compound  space group  system  method  remark  result
NaLi₂BiBr₆  R3̄  +1.5% biaxial strain in the (0001) plane  r²SCAN  -  volume 29.8 Å³ per atom
Ca₂MgSnN  P4/mmm  -  TM  -  volume 20.9 Å³ per atom
Au₂GaAlSe₄  I4̄2m  -  vdW-DF-cx  -  formation energy -0.25 eV per atom
NiCuBi2  P-3m1  -  GGA-PBEsol  without LO-TO splitting  highest zone-center phonon frequency 204 cm⁻¹